Compound	Method	E − E_start [eV]
Si: the Si(001) surface with 1 Cl, 1 P, 1 Si and 2 H added, structure 012ee7	PBEsol	-0.35